Simulation summary

1. triclinic Sn3Se2S4 [P-1], 2D form, 2-layer-thick film: rev-vdW-DF2 conduction band minimum below the vacuum level 5.5 eV
2. rhombohedral MgPb3S4(11-20) [R-3m], d_slab = 6.1 Å: LDA conduction band minimum below the vacuum level 4.6 eV